First-principles data

tetragonal TiSrO$_3$ in I4/mcm, $\mathrm{Vac_{O}}$–$\mathrm{Vac_{Sr}}$ complex, charge +1, spin 1/2, on the O site with 4 Sr and 2 Ti at a mean 2.49 Å, about C1 symmetry, nucleus: Sr with 11 O at 2.58 to 2.82 Å, 2.58 Å from the atom with the most spin | PBEsol on HSE06 geometries (remark: this charge is never the stable one; some of the distortion may be the host's own; the isotropic part lacks core polarization) | isotropic ⁸⁷Sr hyperfine coupling a: 3.72 MHz | axial ⁸⁷Sr hyperfine coupling b (A∥ = a + 2b): -0.34 MHz